Formula & Space group & Functional & Result \\
\hline
SrO & P63/mmc & hybrid DFT (HSE06) & net spin moment 0.00 μB per atom \\
ZnCaOSe & #186 & an independent-particle absorption spectrum (r2SCAN, shifted to HSE06's gap) & birefringence at 589 nm 0.148; RI at 589 nm 2.28; calculated energy of the absorption threshold above the fundamental gap 0.04 eV \\
AgNaBr$_{2}$ & #123 & hybrid DFT (HSE06) & calculated direct band gap 3.87 eV \\
MoOBr2 & C2/m & r2SCAN, for the best-conducting or the mean polarisation & energy of the first plasmon for the polarisation of highest conductivity or averaged over polarisations 2.13 eV \\
Li6Mg3N4 & P3m1 & DFT (r2SCAN) & calculated density 2.12 g/cm3; E$_{compound}$ − E$_{competing}$ phases 25 meV atom⁻¹; crystal binding energy relative to isolated atoms 3.25 eV atom⁻¹ \\
SnNaI$_{3}$ & #161 & r2SCAN+rVV10 & V/N 39.0 Å^3/atom \\
orthorhombic TaCsTe₃ & C222₁ & r2SCAN+rVV10 & formation energy from the elements -0.76 eV atom⁻¹ \\
Al$_{5}$Sc$_{4}$Ca$_{3}$ & #123 & DFT (r2SCAN) & net spin moment 0.00 μB per atom \\
CoNbO4 & I41md & r2SCAN+U & bulk modulus K 237 GPa \\
ZnCu$_{2}$GeTe$_{4}$ & #25 & r2SCAN+rVV10 & net spin moment 0.00 μB per atom \\
SnAs2S & Pmn21 & a fit to the RPA's screening (on r2SCAN's bands) & range-separation parameter of the model dielectric function 1.22 Å⁻¹ \\
antiperovskite Mn3CuN & Pm-3m & DFT (r2SCAN) & formation energy from the elements -0.32 eV atom⁻¹ \\